Computed values

Ga2Al4N5As (#8) / LDA / calculated E_g 0.0 eV
Cu2VS4 (copper vanadium sulfide) (#111) / HSE06+D3(BJ) / calculated E_g 0.0 eV